Computed values

DFT (PBEsol) gives AlRu₂Nb (space group P4/mmm, No. 123) a density of states within about 0.2 eV of the Fermi level of 0.308 states/eV per atom.

revPBE predicts that CuIrTi₆ (space group Pm-3, No. 200) has a density of states within about 0.2 eV of the Fermi level of 1.340 states/eV per atom.

PBEsol+SOC predicts that copper antimony ditelluride (CuSbTe₂) (space group R-3m, No. 166) has a density of states within about 0.2 eV of the Fermi level of 0.361 states/eV per atom and a mean Fermi velocity of 8.278 10⁵ m/s.

DFT (PBEsol) predicts that RuIr (space group P-6m2) (-3% biaxial strain in the (0001) plane, other dimensions held) has a density of states within about 0.2 eV of the Fermi level of 0.825 states/eV per atom, a mean Fermi velocity of 6.055 10⁵ m/s, an energy relative to the unstrained cell of 77.00 meV/atom and a mean in-plane stress, positive in tension of -32.44 GPa.